{"formula": "Na2AlGaSe4", "sg": "I-42m", "xc": "WC", "remark": "doubtful: it includes the strain energy of another functional's geometry", "enthalpy of mixing ΔH_mix from the I4/mcm end members NaAlSe2 and NaGaSe2 [meV per atom]": 1.081}